- GaN(11-20) surface without adsorbates, reaction NH3(g) → NH2* + H* (dissociative adsorption; NH2 goes to the Ga atom and H to the N atom) at two bonded surface atoms (bare Ga and bare N), surface cell area 1.14 nm²: RPBE//r²SCAN+rVV10 (remark: r2SCAN+rVV10 missed its lab check on barriers) activation barrier relative to the adsorbed state 1.31 eV, transition-state energy relative to the separated reactants 0.22 eV, activation energy for the back reaction 0.99 eV
- the gas-phase ligand exchange ScCl3 + SiH3N(CH3)2 → Sc(N(CH3)2)Cl2 + SiH3Cl: collision-limit rate theory on ωB97M-V//ωB97X-D3(BJ) (remark: not checked against measurements; no saddle was found, and the real rate may be far lower; the pair may be trapped as a complex) upper-bound log₁₀[k∞(100 °C)/(cm³ molec⁻¹ s⁻¹)] -15.4, upper-bound log₁₀[k∞(200 °C)/(cm³ molec⁻¹ s⁻¹)] -14.2, upper-bound log₁₀[k∞(300 °C)/(cm³ molec⁻¹ s⁻¹)] -13.4, upper-bound log₁₀[k∞(400 °C)/(cm³ molec⁻¹ s⁻¹)] -12.9
- atom of cobalt bound to the silicon-terminated (111) face of CoSi2 already covered with 8.1 chlorine atoms per square nanometer, 1.12 nm² surface supercell: rev-vdW-DF2 (remark: this method missed its lab check on clean surfaces; the surface itself rearranges) formation energy relative to Co(s) 0.36 eV, adsorption energy difference from the bare surface (positive if weaker) 0.60 eV
- gas-phase reaction Rh(acac)3 → Rh(acac)2 + acac, acac: acetylacetonate: r²SCAN-D4//PBE0-D3(BJ) (remark: not checked against measurements) molar enthalpy of reaction at 298 K 308.7 kJ/mol